Calculated properties

## a-SiO2, one CO molecule, bottleneck of the migration path in one cell (ring of 8 Si, 8 O), centred 2.08 Å from the nearest unperturbed host atom, with a shortest contact of 2.57 Å between O and O
PBE0-D3(BJ) on r2SCAN+rVV10 geometries results
remark: not checked against measurements; a learned potential made the glass
barrier to permeation (highest point of the easiest path through the glass, relative to the free gas): 0.86 eV
barrier to diffusion (highest point of the easiest path through the glass, relative to the lowest site): 1.23 eV